Computed values

Task: estimate the r2SCAN+U result for Cs2WF6 [P-3m1].
Answer: calculated Eg^dir 2.32 eV

Task: estimate the HSE result for As2Mo4S11 [P3].
Answer: calculated Eg^dir 2.19 eV